Calculated properties

Ge<sub>5</sub>O(AsO<sub>4</sub>)<sub>6</sub> [R-3]
functional: DFT (r2SCAN)
modulus of rigidity (G): 44 GPa
Young's modulus (Y): 107 GPa

Ni<sub>2</sub>Ir<sub>3</sub>Pt<sub>3</sub> [P4/nmm]
functional: DFT (r2SCAN)
remark: the magnetic order is undecided
maximum atomic magnetic moment μ<sub>max</sub>: 1.02 μ_B
volume magnetization μ<sub>0M</sub>: 0.29 T
abs((N_↑ − N_↓)/(N_↑ + N_↓)) at E<sub>F</sub>: 35 %
energy by which FM order is favored over the best competing order: 1 meV per magnetic atom

Fe<sub>2</sub>Co [P-3m1]
functional: DFT (r2SCAN)
average volume per atom: 11.4 Å3/atom

CsPt<sub>2</sub>Sn<sub>3</sub> [P-3m1]
functional: DFT (r2SCAN)
average volume per atom: 28.1 Å3/atom

AcLaN2(010) surface [Pna2_1], atoms: as cut
functional: band alignment in G0W0 (on r²SCAN's bands)
IP (G0W0): 3.46 eV
electron affinity χ at the G_0W_0 level: 1.88 eV

Co<sub>2</sub>AlB<sub>2</sub> [Pmmm]
functional: DFT (r2SCAN)
remark: the magnetic order is undecided
magnetization M: 0.20 μB/atom

Au3Ti8N6 [P63/mmc]
functional: DFT (r2SCAN)
average volume per atom: 11.8 Å3/atom

ZnBeS<sub>2</sub> [Pna2<sub>1</sub>]
functional: hybrid DFT (HSE06)
calculated E<sub>g</sub>^dir: 4.75 eV

SnGeSi<sub>2</sub>As<sub>4</sub> [C2/m]
functional: r²SCAN+rVV10
magnetization M: 0.00 μB/atom

KZr<sub>14</sub>S<sub>12</sub> [Cmmm]
functional: DFT (r2SCAN)
B<sub>0</sub>: 75 GPa

SrCaHf2O6 [Pmc21]
functional: r²SCAN+rVV10
ρ<sub>calc</sub>: 7.37 g/cm^3
energy relative to the most stable decomposition products: 10 meV per atom
cohesion energy: 7.17 eV atom⁻¹

W<sub>14</sub>Os<sub>3</sub>Ir<sub>15</sub>(001) [P1]
functional: RPBE
O adsorption energy (RPBE): -1.04 eV
N adsorption energy (RPBE): -1.05 eV
DFT-RPBE ΔΔE_ads(N − O): -0.01 eV